crystal & space group & system & method & remark & result \\
\hline
CaO$_6$PtRa$_2$ & Fm$\bar{3}$m, cubic & O$_\text{i}^{0}$, 40 atoms per supercell & DFT-PBEsol & - & electronic density of states near the Fermi level (within about 0.4 eV) 0.606 states/eV per atom \\
δ-AuSn & P6$_3$/mmc, hexagonal & Ga$_\text{Au}$, 6.25% Ga-doped & HISS & - & electronic density of states near the Fermi level (within about 0.4 eV) 0.317 states/eV per atom \\
antiperovskite AlCCo$_3$ & - & Si$_\text{Al}$, 25% Si-doped & optB86b-vdW & - & electronic density of states near the Fermi level (within about 0.4 eV) 0.715 states/eV per atom \\
Mo$_3$N$_4$Zr$_3$ & R32, rhombohedral & W$_\text{Zr}$, 1 out of 12 & DFT-HSE06 & - & electronic density of states near the Fermi level (within about 0.4 eV) 0.391 states/eV per atom \\
La8Ge5Bi & I-4 & Sn substituting for Ge (site 1 of 2), 1 in 10 & r2SCAN+SOC & - & electronic density of states near the Fermi level (within about 0.4 eV) 0.611 states/eV per atom \\
TiFeO4 & I-4m2 & - & DFT-r2SCAN & - & electronic density of states near the Fermi level (within about 0.4 eV) 0.150 states/eV per atom; DOS spin polarization near E$_F$ 55.37 %; largest local spin magnetic moment μ$_{spin}$ 3.382 Bohr magnetons \\
Ca3Pd9B2Ge & P-3m1 & Ga substituting for B, 1 in 4 & r2SCAN+SOC & - & electronic density of states near the Fermi level (within about 0.4 eV) 0.315 states/eV per atom \\
ScCu5 & F-43m & - & optPBE-vdW & - & electronic density of states near the Fermi level (within about 0.4 eV) 0.525 states/eV per atom \\
P$_3$Te$_4$Y$_8$Zn & R$\bar{3}$m, rhombohedral & Se$_\text{P}$, 1 out of 6 & DFT-PBEsol & - & electronic density of states near the Fermi level (within about 0.4 eV) 0.442 states/eV per atom \\
Al$_3$W & Pmm2, orthorhombic & W$_\text{Al}^{0}$ (site 1 of 3), 32 atoms per supercell & r2SCAN+SOC & - & electronic density of states near the Fermi level (within about 0.4 eV) 0.361 states/eV per atom \\
hcp Al & P63/mmc & Nb substituting for Al, 2.08% Nb & DFT-PBEsol & doubtful: the k-mesh, or the interpolation on it, may be too coarse & electronic density of states near the Fermi level (within about 0.4 eV) 0.414 states/eV per atom \\
K$_2$O$_6$RuSc & Fm$\bar{3}$m, cubic & La$_\text{Sc}$, 1 out of 4 & HSE12s & doubtful: the cells may be in different spin or electronic states, so their differences needn't come from the stated change & electronic density of states near the Fermi level (within about 0.4 eV) 0.268 states/eV per atom \\